At the r2SCAN meta-GGA level, Ir$_{12}$NiRu$_3$ (space group Immm, No. 71) shows a mass per unit volume of 19.84 g/cm³, a mean NN distance of 2.685 angstrom, an a-axis length of 5.404 angstrom, a lattice parameter b of 7.632 angstrom, a c of 10.83 angstrom and a mean interatomic distance between nickel and its 12 nearest neighbouring atoms of 2.705 angstrom.

At the r2SCAN meta-GGA level, lead tetragermanate (PbGe$_4$O$_9$) (space group P$\bar{6}$c2, No. 188) shows a mass per unit volume of 5.507 g/cm³, a mean NN distance of 1.821 angstrom, an a-axis length of 6.662 angstrom, a c of 10.07 angstrom and a mean interatomic distance between germanium and its 4 nearest neighbouring atoms of 1.784 angstrom. As measured, PbGe4O9 (otjisumeite) has a density of 5.77 g/cm³ (single crystal, calculated from X-ray cell).

At the r2SCAN meta-GGA level, Ba$_2$LiAg$_3$Ge$_4$ (space group P$\bar{4}$m2, No. 115) shows a mass per unit volume of 6.463 g/cm³, a mean NN distance of 2.842 angstrom, an a-axis length of 4.610 angstrom, a c of 10.83 angstrom and a mean interatomic distance between germanium and its 4 nearest neighbouring atoms of 2.682 angstrom.

According to HSE06 hybrid DFT, MgHgZn$_2$Se$_3$S (space group Cm, No. 8) has a mass per unit volume of 5.276 g/cm³, a mean NN distance of 2.455 angstrom, an a-axis length of 15.24 angstrom, a lattice parameter b of 4.106 angstrom, a c of 7.091 angstrom and a lattice parameter β (conventional cell) of 117.6 deg.

According to r2SCAN meta-GGA, TaCoAl (space group P-62m) has a mass per unit volume of 10.54 g/cm³, a mean NN distance of 2.483 angstrom, an a-axis length of 6.678 angstrom, a c of 3.267 angstrom and a mean interatomic distance between tantalum and its 13 nearest neighbouring atoms of 2.825 angstrom.

At the HSE06 hybrid DFT level, melilite-type Sr$_2$CuSi$_2$O$_7$ shows a mass per unit volume of 4.035 g/cm³, a mean NN distance of 1.801 angstrom, an a-axis length of 8.122 angstrom, a c of 5.077 angstrom and a mean interatomic distance between strontium and its 8 nearest neighbouring atoms of 2.687 angstrom.

According to r2SCAN meta-GGA, Sr3LaPd4As4 (space group C2/m) has a mass per unit volume of 6.684 g/cm³, a mean NN distance of 2.749 angstrom, an a-axis length of 18.92 angstrom, a lattice parameter b of 4.309 angstrom, a c of 7.476 angstrom and a lattice parameter β (conventional cell) of 113.3 deg.

According to HSE06 hybrid DFT, Sr$_2$Ca$_2$Sn$_3$PbTe$_8$ (space group C2/m, No. 12) has a mass per unit volume of 5.569 g/cm³, a mean NN distance of 3.220 angstrom, an a-axis length of 15.88 angstrom, a lattice parameter b of 9.162 angstrom, a c of 9.216 angstrom and a lattice parameter β (conventional cell) of 125.1 deg.

At the r2SCAN meta-GGA level, Y2BiSbO6 (space group R3) shows a mass per unit volume of 5.781 g/cm³ and an a-axis length of 6.194 angstrom.

According to r2SCAN meta-GGA, Mo$_2$WMn$_6$Si$_3$ (space group C2/m, No. 12) has a mass per unit volume of 9.191 g/cm³, a mean NN distance of 2.489 angstrom, an a-axis length of 8.185 angstrom, a lattice parameter b of 5.684 angstrom, a c of 6.400 angstrom and a lattice parameter β (conventional cell) of 106.6 deg.

According to r2SCAN meta-GGA, Hf$_2$Sn (space group Cmcm, No. 63) has a mass per unit volume of 12.39 g/cm³, a mean NN distance of 2.906 angstrom and a mean interatomic distance between hafnium and its 11 nearest neighbouring atoms of 3.138 angstrom.

According to HSE06 hybrid DFT, LiAl$_3$In$_2$S$_4$Se$_4$ (space group P$\bar{4}$, No. 81) has a mass per unit volume of 3.685 g/cm³, a mean NN distance of 2.334 angstrom, an a-axis length of 5.497 angstrom, a c of 11.36 angstrom, a mean interatomic distance between indium and its 4 nearest neighbouring atoms of 2.540 angstrom and a mean interatomic distance between aluminum and its 4 nearest neighbouring atoms of 2.355 angstrom.

According to r2SCAN+D3(BJ), Nb$_2$Se$_8$ICl (space group P1, No. 1) has a mass per unit volume of 5.311 g/cm³, a mean NN distance of 2.537 angstrom, an a-axis length of 6.591 angstrom, a lattice parameter b of 7.148 angstrom, a c of 7.462 angstrom and a mean interatomic distance between niobium and its 8 nearest neighbouring atoms of 2.650 angstrom.

At the DFT (PBEsol) level, V$_3$CrPt$_4$ (space group I4/mmm, No. 139) (remark: doubtful) shows a mass per unit volume of 14.96 g/cm³, a mean NN distance of 2.664 angstrom, an a-axis length of 5.329 angstrom, a c of 7.702 angstrom, a mean interatomic distance between vanadium and its 12 nearest neighbouring atoms of 2.684 angstrom and a mean interatomic distance between chromium and its 12 nearest neighbouring atoms of 2.684 angstrom.

At the r2SCAN meta-GGA level, ordered Sn0.5Ge0.5TaO3 (space group C2) shows a mass per unit volume of 6.660 g/cm³, a mean NN distance of 2.015 angstrom, an a-axis length of 5.271 angstrom, a lattice parameter b of 9.162 angstrom, a c of 6.972 angstrom and a lattice parameter β (conventional cell) of 106.0 deg.

At the HSE06+D3 level, tellurium dioxide (TeO$_2$) (space group Pmc2$_1$, No. 26) shows a mass per unit volume of 5.668 g/cm³, a mean NN distance of 1.862 angstrom, an a-axis length of 5.327 angstrom and a mean interatomic distance between tellurium and its 3 nearest neighbouring atoms of 1.894 angstrom. In experiments on TeO2 (paratellurite, P41212), the density is 6 g/cm³ (293 K).

At the r2SCAN meta-GGA level, Ba$_2$CuAu$_3$P$_8$ (space group C2, No. 5) shows a mass per unit volume of 6.140 g/cm³, a mean NN distance of 2.395 angstrom, an a-axis length of 6.406 angstrom, a lattice parameter b of 22.24 angstrom, a c of 5.455 angstrom and a lattice parameter β (conventional cell) of 125.0 deg.

At the r2SCAN+D3(BJ) level, RhSb$_3$Se$_3$S$_5$ (space group Cm, No. 8) shows a mass per unit volume of 5.195 g/cm³, a mean NN distance of 2.512 angstrom, an a-axis length of 12.55 angstrom, a lattice parameter b of 7.336 angstrom, a c of 7.323 angstrom and a lattice parameter β (conventional cell) of 124.8 deg.

At the HSE06+D3 level, Li$_2$Y$_2$I$_5$Br$_3$ (space group Cm, No. 8) shows a mass per unit volume of 4.135 g/cm³, a mean NN distance of 2.896 angstrom, an a-axis length of 14.66 angstrom, a lattice parameter b of 8.425 angstrom, a c of 8.661 angstrom and a lattice parameter β (conventional cell) of 126.9 deg.

At the r2SCAN meta-GGA level, sodium tungstate (Na$_2$WO$_4$) (space group R$\bar{3}$, No. 148) shows a mass per unit volume of 3.832 g/cm³, a mean NN distance of 1.914 angstrom, an a-axis length of 15.74 angstrom, a c of 10.68 angstrom and a mean interatomic distance between sodium and its 4 nearest neighbouring atoms of 2.278 angstrom.

According to r2SCAN meta-GGA, PdFe3CuNi2 (space group P1) has a mass per unit volume of 8.982 g/cm³, a mean NN distance of 2.487 angstrom, an a-axis length of 4.432 angstrom, a lattice parameter b of 4.434 angstrom, a c of 4.489 angstrom and a mean interatomic distance between copper and its 12 nearest neighbouring atoms of 2.568 angstrom.

According to r2SCAN meta-GGA, WTe$_3$O$_{12}$ (space group R$\bar{3}$, No. 148) has a mass per unit volume of 6.691 g/cm³, a mean NN distance of 1.906 angstrom, an a-axis length of 4.990 angstrom, a c of 26.19 angstrom, a mean interatomic distance between tellurium and its 6 nearest neighbouring atoms of 1.910 angstrom and a mean interatomic distance between tungsten and its 6 nearest neighbouring atoms of 1.905 angstrom.

According to DFT (PBEsol), Fe$_6$MnCo$_2$ (space group R$\bar{3}$, No. 148) has a mass per unit volume of 8.573 g/cm³, a mean NN distance of 2.419 angstrom, an a-axis length of 6.844 angstrom, a c of 7.275 angstrom, a mean interatomic distance between cobalt and its 8 nearest neighbouring atoms of 2.421 angstrom and a mean interatomic distance between manganese and its 8 nearest neighbouring atoms of 2.422 angstrom.

At the r2SCAN meta-GGA level, LiSiGeAs$_3$ (space group Cc, No. 9) shows a mass per unit volume of 4.137 g/cm³, a mean NN distance of 2.366 angstrom, an a-axis length of 6.979 angstrom, a lattice parameter b of 11.86 angstrom, a c of 6.973 angstrom and a lattice parameter β (conventional cell) of 112.4 deg.

At the r2SCAN meta-GGA level, Mo$_{12}$SnPb$_3$ (space group Fm$\bar{3}$, No. 202) shows a mass per unit volume of 11.55 g/cm³, a mean NN distance of 2.631 angstrom, an a-axis length of 10.29 angstrom, a mean interatomic distance between tin and its 12 nearest neighbouring atoms of 2.851 angstrom and a mean interatomic distance between lead and its 12 nearest neighbouring atoms of 2.883 angstrom.

At the DFT (PBEsol) level, Zn2MgCdS3Se (space group Pm) shows a mass per unit volume of 4.151 g/cm³, a mean NN distance of 2.387 angstrom, an a-axis length of 5.667 angstrom, a lattice parameter b of 3.966 angstrom, a c of 7.878 angstrom and a lattice parameter β (conventional cell) of 90.10 deg.

According to r2SCAN meta-GGA, Pt$_3$Te$_2$Se (space group R32, No. 155) has a mass per unit volume of 12.18 g/cm³, a mean NN distance of 2.716 angstrom, an a-axis length of 7.192 angstrom, a c of 16.79 angstrom, a mean interatomic distance between tellurium and its 6 nearest neighbouring atoms of 2.781 angstrom and a mean interatomic distance between selenium and its 6 nearest neighbouring atoms of 2.769 angstrom.

According to rev-vdW-DF2, Np$_2$O$_2$IBr (space group Imma, No. 74) has a mass per unit volume of 8.711 g/cm³, a mean NN distance of 2.619 angstrom, an a-axis length of 5.557 angstrom, a lattice parameter b of 5.572 angstrom, a c of 17.56 angstrom and a mean interatomic distance between iodine and its 17 nearest neighbouring atoms of 3.747 angstrom.

At the HSE06 hybrid DFT level, NaLiMgTe2 (space group Cm) shows a mass per unit volume of 3.647 g/cm³, a mean NN distance of 2.851 angstrom and a mean interatomic distance between magnesium and its 4 nearest neighbouring atoms of 2.812 angstrom.

At the DFT (PBEsol) level, Sr$_4$Ir$_2$CoPt (space group Pm, No. 6) shows a mass per unit volume of 6.582 g/cm³, a mean NN distance of 2.740 angstrom, a mean interatomic distance between platinum and its 3 nearest neighbouring atoms of 2.542 angstrom and a mean interatomic distance between cobalt and its 3 nearest neighbouring atoms of 2.359 angstrom.

According to r2SCAN meta-GGA, NbWCo$_4$ (space group F$\bar{4}$3m, No. 216) has a mass per unit volume of 11.21 g/cm³, a mean NN distance of 2.513 angstrom, a mean interatomic distance between niobium and its 16 nearest neighbouring atoms of 2.818 angstrom and a mean interatomic distance between tungsten and its 16 nearest neighbouring atoms of 2.818 angstrom.

According to r2SCAN meta-GGA, Zr$_4$Ti$_2$Ni$_9$ (space group Cm, No. 8) has a mass per unit volume of 7.744 g/cm³, a mean NN distance of 2.496 angstrom, an a-axis length of 8.563 angstrom, a lattice parameter b of 11.47 angstrom, a c of 6.051 angstrom and a lattice parameter β (conventional cell) of 134.5 deg.